Calculated properties

formula  symmetry  theory  result
Ba2AgBr3  P21/m  HSE06 hybrid DFT  theoretical minimum direct energy gap 1.45 eV; theoretical electronic band gap E$_g$ with SOC included 1.22 eV
Ni3Ga2GeO8  P213  r2SCAN+U  modulus of rigidity 90 GPa; tensile modulus 235 GPa
M'-type thulium tantalate  -  r2SCAN meta-GGA  bulk modulus 158 GPa
Zr$_7$C$_6$Bi$_2$  P-3m1  r2SCAN meta-GGA  mass density 7.61 g/cc; cohesive energy per atom 6.91 eV/atom; electronic density of states at the Fermi level N(E$_F$) 0.19 per eV per atom